First-principles data

## TiTe5 [Cmcm]
r²SCAN+rVV10 results
remark: only rough, in a semimetal
ratio of the second-greatest to the greatest of the three principal plasma energies: 0.94

## trigonal CaY3Te3I2 [P3m1]
r²SCAN+rVV10 results
ratio of the second-greatest to the greatest of the three principal plasma energies: 1
share of sunlight that a flat surface absorbs: 59 %
transmittance of daylight through a film 200 nm thick: 3 %
plasmonic quality −ε1/ε2 at 555 nm: 0.27
reflectance at 555 nm: 24 %
contrast of the reflectance between polarisations at 555 nm: 46 points

## monoclinic La4GeI5 [C2/m]
r²SCAN+rVV10 results
ratio of the second-greatest to the greatest of the three principal plasma energies: 0.50
share of sunlight that a flat surface absorbs: 72 %
transmittance of daylight through a film 10 nm thick: 69 %
plasmonic quality −ε1/ε2 at 633 nm: 0.00
reflectance at 633 nm: 18 %
contrast of the reflectance between polarisations at 633 nm: 6 points

## orthorhombic Y3N2 [Pnma]
DFT (r2SCAN) results
ratio of the second-greatest to the greatest of the three principal plasma energies: 0.60
share of sunlight that a flat surface absorbs: 59 %
transmittance of daylight through a film 10 nm thick: 53 %
plasmonic quality −ε1/ε2 at 532 nm: 0.00
reflectance at 532 nm: 31 %
contrast of the reflectance between polarisations at 532 nm: 14 points